DFT results

Task: estimate the r2SCAN result for Nb12Ge3Sb (#202).
Answer: net magnetic moment μ 0.00 μB/atom